Q: What does r2SCAN+SOC give for InPt2Mg3 (space group No. 123)?
A: The volume is 17.7 A^3/atom.

Q: What does HSE06 give for Al8P5Sb3 (space group Pm) (+2.25% biaxial strain in the (010) plane)?
A: The volume is 24.2 A^3/atom.

Task: estimate the LDA result for Al5Sb3O3 (space group No. 25).
Answer: volume 22.1 A^3/atom

Q: What does WC give for RuNbSi (space group No. 187)?
A: The volume is 14.6 A^3/atom.

Q: What does PET-OMat-S (machine-learned potential) give for WMoNaCs3O8 (space group No. 156)?
A: The volume is 21.8 A^3/atom.

Q: What does PBEsol give for Mg2ZnO3 (space group P3m1)?
A: The volume is 11.9 A^3/atom.

Q: What does r2SCAN give for Ga2In5Sb7 (space group No. 160)?
A: The volume is 33.4 A^3/atom.

Q: What does r2SCAN give for delafossite CoPdO2?
A: The volume is 10.2 A^3/atom.

Task: estimate the PET-OMat-S (machine-learned potential) result for SnInSrH (space group No. 156).
Answer: volume 25.2 A^3/atom

Task: estimate the HSE06 result for NiPtSi (space group No. 156) (uniaxially strained by +2.4% along [1-100]).
Answer: volume 13.3 A^3/atom

Task: estimate the PBEsol result for AlGaIn3P5 (space group No. 160).
Answer: volume 23.3 A^3/atom

Task: estimate the r2SCAN result for Rh4YLa3 (space group No. 8).
Answer: volume 22.9 A^3/atom

Task: estimate the r2SCAN result for AlGa2N3 (space group No. 119) (biaxially strained by -0.75% in the (110) plane).
Answer: volume 11.0 A^3/atom

Q: What does optB88-vdW give for Al2S3 (space group C2/m)?
A: The volume is 18.2 A^3/atom.

Task: estimate the HSE06 result for SiSn (space group No. 51) (pressure: 2 GPa).
Answer: volume 26.1 A^3/atom

Q: What does r2SCAN+SOC give for HfSc2In (space group No. 123)?
A: The volume is 22.7 A^3/atom.